Calculated properties

A (001)-oriented slab of BaNiGe (film thickness ~8 Å, plane indexed on the ordered lattice, Si replacing the outermost Ge atoms) was studied in WC, where its mean density of states in a window of roughly ±0.2 eV centred on EF equals 0.785 states/eV per atom.

Within DFT (r2SCAN), a neutral Al-on-I antisite (next to 5 La) in La3Al2I2 (space group P-1) (28-atom cell) is found to have an average outward movement of the atoms coordinating the defect site of -0.156 angstrom and a largest displacement magnitude among host-lattice atoms of 0.233 angstrom.